rev-vdW-DF2 gives the band of the Si-O stretch of O bonded to Hf and Si (mixed with the Si-O stretch of OH bonded to Si; the higher in wavenumber of 2 such; one mode per cell) at the reacting site after the step O-H* + O-Hf(C5H5)(NMe2)2* → (O)2Hf(C5H5)(NMe2)* + HNMe2 (earlier: HfCp(NMe2)3 binds at O-H and loses NMe2 as HNMe2) on amorphous SiO2 surface carrying 4.1 × 10¹⁴ OH/cm² (1.5 nm² per periodic cell) (remark: not checked against measurements; one small patch, and a learned potential made the glass; the product may have lower forms) an infrared intensity per cell for polarization perpendicular to the surface of 440 km/mol.